Calculated properties

We ran DFT (r2SCAN) on interstitial Au (Au_i) in Nb2N (P-31m) and found that its Bader charge of Au is -1.51 e, its magnetic moment of Au is 0 μB, its relaxation volume is 22.7 Å³, its shortest Au-Nb distance is 2.40 Å and its shortest Au-N distance is 2.87 Å.
We ran DFT (r2SCAN) on substitutional Au on the Ru site (AuRu) in RuSi (Pm-3m) and found that its Bader charge of Au is -0.82 e, its magnetic moment of Au is 0 μB, its relaxation volume is 7.8 Å³, its shortest Au-Si distance is 2.64 Å and its shortest Au-Ru distance is 2.89 Å.